Computed values

Calculations on the Bi-Au pair (Bi<sub>Si</sub>–Au<sub>Si</sub>) in Si-I (spin-3/2 defect with charge +1 in a roughly C_3v configuration) with HSE (remark: the ground state is unsure) yield a net spin on all the Au atoms of 0.47 electrons, a net spin on all the Bi atoms of 0.22 electrons and a net spin on all the Si atoms of 2.31 electrons.